Simulation summary

crystal & symmetry & system & functional & remark & work function φ [eV] \\
\hline
SrMg2Au (110) & Cmcm & 12.3 Å film & BEEF-vdW & - & 3.59 \\
Fe4Zn3 & - & film, in (001) orientation,, about 10 Å thick ({100} on the underlying cubic axes), with In for the outermost Zn & HSE06 hybrid DFT & doubtful & 3.84 \\
LaCu2 & - & film, in (110) orientation,, about 13 Å thick, with Ge for the outermost Cu & r2SCAN meta-GGA & - & 3.53 \\
Co2Sn3 (0001) & P63/mmc & 18.9 Å film & r2SCAN meta-GGA & - & 4.31 \\
Pd7CuP2 (100) & I4/mmm & 7.8 Å film & DFT-LDA & - & 4.98 \\
Ta2N (10-11) & P-31m & 10.0 Å film & r2SCAN meta-GGA & - & 3.62 \\
Ru3RhAl4 (110) & P4/mmm & 10.5 Å film & r2SCAN+SOC & - & 4.78 \\
VMo & Pm-3m & (110) surface, 8.6 Å film & HISS+SOC & - & 4.74 \\